Calculated properties

PBEsol gives Pr2SbO2 (space group I4/mmm) a volume per atom of 21.8 Å3/atom.
r2SCAN+rVV10 predicts that Ba7In3O2 (space group I4/mmm) has a shear elastic modulus of 15 GPa and a Young's modulus of 39 GPa.
MPB, on r2SCAN+rVV10 with the gap of HSE06 predicts that wurtzite-stannite CdGeLi2S4 has a minimum wavelength for anomalous GVD in a waveguide of 732 nm.
G₀W₀@r2SCAN, with spin-orbit coupling where it matters, averaged at 300 K, over all directions predicts that monoclinic yttrium tantalum oxide (YTa3O9) (space group P2_1/m) (start: r²SCAN, carriers: holes) has a G₀W₀ mean hole effective mass mh* of 1.78 mₑ.